DFT results

Within r2SCAN, interstitial Cu in alpha-germanium (charge state +1) (remark: rough, as an atom is too loosely held to be harmonic) is found to have a Cu–Ge stretching force constant for the 6 nearest Ge neighbors of 3.3 eV/Å².